Simulation summary

Sr5ZnGa4 (space group P4/mmm) / DFT (r2SCAN) / compression modulus: 32 GPa
Y2NiSn4 intermetallic (space group Amm2, orthorhombic) / DFT (r2SCAN) / compression modulus: 73 GPa
lanthanum palladium copper phosphide La2PdCu3P4 (space group P-4m2, tetragonal) / DFT (r2SCAN) / compression modulus: 117 GPa
scandium bismuth sulfide Sc2BiS (space group R3m, rhombohedral) / DFT (r2SCAN) / compression modulus: 79 GPa
MgNi2RhN (space group P4/mmm) / DFT (r2SCAN) / compression modulus: 196 GPa
nickel manganese selenide Ni5MnSe8 (space group F-43m, cubic) / DFT (r2SCAN) / compression modulus: 78 GPa
elemental manganese (space group R3c, rhombohedral) / DFT (r2SCAN) / compression modulus: 66 GPa [experiment: Mn (I-43m): bulk modulus = 124 GPa (compressibility)]
TiRh2 (space group Pnma) / DFT (r2SCAN) / compression modulus: 231 GPa
CaYAgZn intermetallic (space group P4mm, tetragonal) / DFT (r2SCAN) / compression modulus: 50 GPa
SrRh2P4 (space group I4/mmm) / DFT (r2SCAN) / compression modulus: 125 GPa
M'-terbium orthotantalate / DFT (r2SCAN) / compression modulus: 165 GPa
Yb2Au2Pb intermetallic (space group P4/mbm, tetragonal) / DFT (r2SCAN) / compression modulus: 66 GPa